Simulation summary

At the PBEsol (partly with r2SCAN force constants) + T-matrix and Boltzmann transport level, a vacant O lattice site in β-gallia [C2/m, #12] (fourfold O site, neutral, 1e20 defects/cm³) (remark: the same calculation in r2SCAN missed its lab check; a lower structure may have been missed; this charge state may not be the stable one) shows a mean phonon-defect scattering rate (1.5 THz) of 8.1 ns⁻¹, a mean phonon-defect scattering rate (2 THz) of 78 ns⁻¹, a mean phonon-defect scattering rate (3 THz) of 91 ns⁻¹, a mean phonon-defect scattering rate (4 THz) of 64 ns⁻¹ and a mean phonon-defect scattering rate (6 THz) of 44 ns⁻¹.
According to r2SCAN + T-matrix and Boltzmann transport, Ni_Si in 3C-carborundum (charge +2, no free-carrier scattering, 1e20 defects/cm³) (remark: this method missed its lab check on dopants that give free carriers; the defect's scattering is probably a little low) has a mean phonon-defect scattering rate (2 THz) of 0.25 ns⁻¹, a mean phonon-defect scattering rate (3 THz) of 1.4 ns⁻¹, a mean phonon-defect scattering rate (4 THz) of 6.0 ns⁻¹, a mean phonon-defect scattering rate (6 THz) of 220 ns⁻¹, a mean phonon-defect scattering rate (8 THz) of 100 ns⁻¹ and a mean phonon-defect scattering rate (12 THz) of 91 ns⁻¹.